1. imidazole adsorbed on α-cristobalite SiO2(101) with 2.4 OSiMe3 and 2.4 OH per nm², molecular adsorption, coverage 0.61 nm⁻²: RPBE-D3//r2SCAN+rVV10 (remark: not checked against measurements; one of several forms of this termination) adsorption energy, negative when adsorption is favourable -0.74 eV